First-principles data

orthorhombic Mg₄Bi₆O₁₃ [Amm2] by LDA -> calculated VBM–CBM gap 2.13 eV
monoclinic ZnN₆ [C2], +2% [100] uniaxial strain by HSE -> calculated VBM–CBM gap 4.93 eV
tetragonal Hf₄NiAl [I422] by mBEEF -> calculated VBM–CBM gap 0.00 eV
BeHg4Te5 [I-4] by M08-HX -> calculated VBM–CBM gap 3.00 eV